crystal, system, theory, remark, stable charge state at the VBM of amorphous InGaZn4O7 [e], "equilibrium defect charge in the n-type limit, E_F = E_C of amorphous InGaZn4O7 [e]"
interstitial O near the interface of amorphous Al2O3 on amorphous InGaZn4O7, "0.1 Å into the amorphous Al2O3 from interface 1, bonded to 2 O at charge +2, bonded to 2 Al + 3 Zn at charge -2", r²SCAN, one site in one model; shallow levels aren't counted; includes a wider rearrangement of the stack; the defect moves or rebonds away from this site; its depth differs with its charge, 2, -2